{"formula": "S on O's site near the interface of amorphous HfO2 on monolayer MoS2", "case": "5.5 Å into the amorphous HfO2 from interface 2, at a site bonded to 3 Hf", "xc": "r2SCAN+rVV10", "remark": "one site in one model; a metastable level in HSE06; not converged with the cell's size; its depth differs with its charge; the same calculation in HSE06 missed its lab check", "Et − EV (+4/+3, ML MoS2) [eV]": 1.02, "Et − EV (+3/+2, ML MoS2) [eV]": 0.56}
{"formula": "near-interface hydrogen interstitial in a-SiO2/ML-MoS2", "case": "0.4 Å into monolayer MoS2 from interface 2, bonded to 1 O in charge state +1 and to 1 S in charge state -1", "xc": "r2SCAN+rVV10", "remark": "one site in one model; the same calculation in HSE06 missed its lab check", "Et − EV (+1/-1, ML MoS2) [eV]": 1.71}
{"formula": "an O vacancy with 2 N in place of 2 O beside it near the interface of amorphous Al2O3 on monolayer MoS2", "case": "1.5 Å into the amorphous Al2O3 from interface 1", "xc": "HISS", "remark": "one site in one model; includes a wider rearrangement of the stack; the same calculation in HSE06 missed its lab check", "Et − EV (+1/0, ML MoS2) [eV]": 1.63}